Simulation summary

Crystal; System; Theory; Remark; Zero-point energy contribution to the sublimation enthalpy [kJ mol⁻¹]
solid Pd(C8H5F3NO)2 (C8H5F3NO has SMILES [O-]C(=Cc1ccccn1)C(F)(F)F); molecular crystal, space group P-1, 2 formula units per primitive cell; rev-vdW-DF2; this method missed its lab check on differences between like compounds; -2.5